Q: What does r2SCAN+rVV10 give for the reaction C5H13O3Si* + H* → C5H14O3Si at a full inhibitor layer of trimethoxy(propyl)silane (bound by Si(nPr)(OMe)3 + H* → SiC5H13O2* + CH4O; 1.6 per nm²) on amorphous Ta2O5 surface with an OH density of 4.7 nm⁻² (simulation cell cross-section 1.27 nm²) (remark: one patch of a glass that a learned potential made; other bonds change too; the slab has a lower form)?
A: The Bader charge of the reacting Ta atom at the transition state is 3.07 e and the Bader charge of the reacting H atom at the transition state is 0.64 e.